{"compound": "AlSb (F-43m) with Te replacing 1.56% of the Sb atoms (2.7×10²⁰ cm⁻³)", "system": "periodic array of neutral dopants, at the undoped r2SCAN+rVV10 lattice, no spin-orbit coupling", "method": "TASK on r2SCAN geometries", "remark": "not checked against measurements", "Fermi energy measured from the bottom of the conduction band for rigid filling of the undoped host bands with as many electrons [eV]": 0.115, "density of states at EF with the host bands unperturbed and EF shifted to give the same electron concentration [per eV per cm³]": 3.3e+21}
{"compound": "Te-doped AlSb (F-43m, 6.25% of Sb sites substituted, 1.1×10²¹ cm⁻³)", "system": "periodic array of neutral dopants, at the undoped r2SCAN+rVV10 lattice, no spin-orbit coupling", "method": "TASK on r2SCAN geometries", "remark": "not checked against measurements", "Fermi energy measured from the bottom of the conduction band for rigid filling of the undoped host bands with as many electrons [eV]": 0.289, "density of states at EF with the host bands unperturbed and EF shifted to give the same electron concentration [per eV per cm³]": 6e+21}
{"compound": "wurtzite CdSe (P63mc) with an I-for-Se substitution level of 1.39%, 2.4×10²⁰ per cm³", "system": "periodic array of neutral dopants, at the undoped r2SCAN+rVV10 lattice, no spin-orbit coupling", "method": "TASK on r2SCAN geometries", "remark": "not checked against measurements", "Fermi energy above the conduction band edge for jellium doping of the pure host to the same electron density [eV]": 0.687}
{"compound": "MgZnO2 (Pmc21) with Mo on 3.12% of the Mg sites (6.6×10²⁰ cm⁻³)", "system": "ordered alloy, periodic array of neutral dopants, at the undoped r2SCAN lattice, site symmetry 1, no spin-orbit coupling", "method": "TASK on r2SCAN geometries", "remark": "not checked against measurements; another form is close in energy, and other methods may prefer it; dopant states pin the Fermi level, so the carrier count is an estimate", "Fermi level position above the CBM [eV]": 0.454}
{"compound": "CdTe (F-43m) with Al replacing 6.25% of the Cd atoms (9.0×10²⁰ cm⁻³)", "system": "periodic array of neutral dopants, at the undoped r2SCAN+rVV10 lattice, no spin-orbit coupling", "method": "LAK on r2SCAN geometries", "remark": "not checked against measurements", "Fermi energy measured from the bottom of the conduction band for rigid filling of the undoped host bands with as many electrons [eV]": 1.097, "density of states at EF with the host bands unperturbed and EF shifted to give the same electron concentration [per eV per cm³]": 5e+21}
{"compound": "α-Ga₂O₃ (R-3c) with 1.56 at.% of the Ga sublattice occupied by Sn (6.5×10^20 cm^-3)", "system": "periodic array of neutral dopants, at the undoped r2SCAN lattice, no spin-orbit coupling", "method": "LAK on r2SCAN geometries", "remark": "not checked against measurements", "Fermi energy measured from the bottom of the conduction band for rigid filling of the undoped host bands with as many electrons [eV]": 0.864, "density of states at EF with the host bands unperturbed and EF shifted to give the same electron concentration [per eV per cm³]": 1.3e+21}
{"compound": "S-doped GaP (F-43m, 6.25% of P sites substituted, 1.5×10²¹ cm⁻³)", "system": "periodic array of neutral dopants, at the undoped r2SCAN lattice, no spin-orbit coupling", "method": "TASK on r2SCAN geometries", "remark": "not checked against measurements", "Fermi energy measured from the bottom of the conduction band for rigid filling of the undoped host bands with as many electrons [eV]": 0.314, "density of states at EF with the host bands unperturbed and EF shifted to give the same electron concentration [per eV per cm³]": 9.7e+21}
{"compound": "Te-doped In₂O₃ (Ia-3, 9.5×10²⁰ cm⁻³, 3.12% of In sites substituted)", "system": "periodic array of neutral dopants, site beside 6 O, at the undoped r2SCAN lattice, site symmetry 3, no spin-orbit coupling", "method": "HSE06 on r2SCAN geometries", "remark": "not checked against measurements; another form is close in energy, and other methods may prefer it", "Fermi energy above the conduction band edge for jellium doping of the pure host to the same electron density [eV]": 1.230}
{"compound": "cubic BN (F-43m) doped with Sn on 1.56% of the B sites (1.3×10²¹ cm⁻³)", "system": "periodic array of neutral dopants, at the undoped r2SCAN lattice, no spin-orbit coupling", "method": "HSE06 on r2SCAN geometries", "remark": "not checked against measurements", "Fermi energy above the conduction band edge for jellium doping of the pure host to the same electron density [eV]": 0.505}
{"compound": "Zn2SnO4 (P4122) with H on 3.12% of the O sites (1.5×10²¹ cm⁻³)", "system": "periodic array of neutral dopants, site beside 3 Zn and 1 Sn, at the undoped r2SCAN lattice, site symmetry 1, no spin-orbit coupling", "method": "DFT-r2SCAN", "remark": "not checked against measurements", "Fermi energy above the conduction band edge for jellium doping of the pure host to the same electron density [eV]": 1.388}
{"compound": "MgZnO₂(Pmc21):Hf_Mg 6.25%, 1.3×10²¹ cm⁻³", "system": "ordered alloy, periodic array of neutral dopants, at the undoped r2SCAN lattice, no spin-orbit coupling", "method": "LAK on r2SCAN geometries", "remark": "not checked against measurements", "Fermi energy measured from the bottom of the conduction band for rigid filling of the undoped host bands with as many electrons [eV]": 1.553, "density of states at EF with the host bands unperturbed and EF shifted to give the same electron concentration [per eV per cm³]": 3.4e+21}
{"compound": "GaN (space group P63mc) doped with 2.7×10²¹ cm⁻³ Ti (6.25% of the Ga sublattice)", "system": "periodic array of neutral dopants, at the undoped r2SCAN lattice, site symmetry m, no spin-orbit coupling", "method": "LAK on r2SCAN geometries", "remark": "not checked against measurements; another form is close in energy, and other methods may prefer it; dopant states pin the Fermi level, so the carrier count is an estimate", "Fermi energy measured from the bottom of the conduction band for rigid filling of the undoped host bands with as many electrons [eV]": 0.459, "density of states at EF with the host bands unperturbed and EF shifted to give the same electron concentration [per eV per cm³]": 6.3e+20}
{"compound": "I:CdSe in the wurtzite (P6₃mc) phase at [I] = 1.1×10²¹ cm⁻³ (6.25% of the Se sites)", "system": "periodic array of neutral dopants, at the undoped r2SCAN+rVV10 lattice, no spin-orbit coupling", "method": "LAK on r2SCAN geometries", "remark": "not checked against measurements", "Fermi energy measured from the bottom of the conduction band for rigid filling of the undoped host bands with as many electrons [eV]": 1.420, "density of states at EF with the host bands unperturbed and EF shifted to give the same electron concentration [per eV per cm³]": 2.1e+21}
{"compound": "wurtzite CdS (P63mc) with an In-for-Cd substitution level of 2.78%, 5.5×10²⁰ per cm³", "system": "periodic array of neutral dopants, at the undoped r2SCAN+rVV10 lattice, no spin-orbit coupling", "method": "HSE06 on r2SCAN geometries", "remark": "not checked against measurements", "Fermi energy above the conduction band edge for jellium doping of the pure host to the same electron density [eV]": 0.972}
{"compound": "P-4m2 GaAlAs₂ with 6.8×10²⁰ Si atoms/cm³ occupying 6.25% of the Ga positions", "system": "ordered alloy, periodic array of neutral dopants, at the undoped r2SCAN lattice, no spin-orbit coupling", "method": "HSE06 on r2SCAN geometries", "remark": "not checked against measurements", "Fermi energy measured from the bottom of the conduction band for rigid filling of the undoped host bands with as many electrons [eV]": 0.400, "density of states at EF with the host bands unperturbed and EF shifted to give the same electron concentration [per eV per cm³]": 4.9e+21}
{"compound": "tellurium-doped R3m InGaZnO₄ with a dopant concentration of 1.4×10²¹ cm⁻³ (11.1% of the indium sites)", "system": "crystal with Ga and Zn in separate layers, periodic array of neutral dopants, at the undoped r2SCAN lattice, site symmetry m, no spin-orbit coupling", "method": "LAK on r2SCAN geometries", "remark": "not checked against measurements; another form is close in energy, and other methods may prefer it", "Fermi energy above the conduction band edge for jellium doping of the pure host to the same electron density [eV]": 1.312}
{"compound": "ZnO (space group P63mc) doped with 2.6×10²¹ cm⁻³ Hf (6.25% of the Zn sublattice)", "system": "periodic array of neutral dopants, at the undoped r2SCAN lattice, site symmetry 3m, no spin-orbit coupling", "method": "TASK on r2SCAN geometries", "remark": "not checked against measurements; another form is close in energy, and other methods may prefer it", "Fermi energy above the conduction band edge for jellium doping of the pure host to the same electron density [eV]": 2.439}
{"compound": "In2O3 (Ia-3) with Ti on 1.56% of the In sites (4.8×10²⁰ cm⁻³)", "system": "periodic array of neutral dopants, site beside 6 O, at the undoped r2SCAN lattice, site symmetry 2, no spin-orbit coupling", "method": "LAK on r2SCAN geometries", "remark": "not checked against measurements; another form is close in energy, and other methods may prefer it", "Fermi energy above the conduction band edge for jellium doping of the pure host to the same electron density [eV]": 0.814}
{"compound": "diamond (Fd-3m) with Sb_C defects at a concentration of 2.8×10²¹ cm⁻³ (site fraction 1.56%)", "system": "periodic array of neutral dopants, at the undoped r2SCAN lattice, no spin-orbit coupling", "method": "DFT-r2SCAN", "remark": "not checked against measurements", "Fermi energy measured from the bottom of the conduction band for rigid filling of the undoped host bands with as many electrons [eV]": 0.421, "density of states at EF with the host bands unperturbed and EF shifted to give the same electron concentration [per eV per cm³]": 1.1e+22}
{"compound": "Zn₂SnO₄ (P₄₁₂₂), with 25% of Sn replaced by Ta (3.1 × 10^21 cm^-3)", "system": "periodic array of neutral dopants, at the undoped r2SCAN lattice, no spin-orbit coupling", "method": "HSE06 on r2SCAN geometries", "remark": "not checked against measurements; the Fermi level is uncertain", "Fermi level position above the CBM [eV]": 1.809}
{"compound": "InGaZnO4 (R3m) with Br on 6.25% of the O sites (3.1×10²¹ cm⁻³)", "system": "crystal with Ga and Zn in separate layers, periodic array of neutral dopants, site beside 1 Ga and 3 Zn, at the undoped r2SCAN lattice, site symmetry 3m, no spin-orbit coupling", "method": "LAK on r2SCAN geometries", "remark": "not checked against measurements; the structure may be peculiar to so small a cell", "Fermi energy measured from the bottom of the conduction band for rigid filling of the undoped host bands with as many electrons [eV]": 1.952, "density of states at EF with the host bands unperturbed and EF shifted to give the same electron concentration [per eV per cm³]": 3.4e+21}
{"compound": "C-doped BAs (F-43m, 6.25% of B sites substituted, 2.3×10²¹ cm⁻³)", "system": "periodic array of neutral dopants, at the undoped r2SCAN lattice, no spin-orbit coupling", "method": "LAK on r2SCAN geometries", "remark": "not checked against measurements", "Fermi energy above the conduction band edge for jellium doping of the pure host to the same electron density [eV]": 0.437}
{"compound": "ZnO (space group P63mc) doped with 2.6×10²¹ cm⁻³ Bi (6.25% of the Zn sublattice)", "system": "periodic array of neutral dopants, at the undoped r2SCAN lattice, no spin-orbit coupling", "method": "TASK on r2SCAN geometries", "remark": "not checked against measurements", "Fermi energy measured from the bottom of the conduction band for rigid filling of the undoped host bands with as many electrons [eV]": 1.711, "density of states at EF with the host bands unperturbed and EF shifted to give the same electron concentration [per eV per cm³]": 3.2e+21}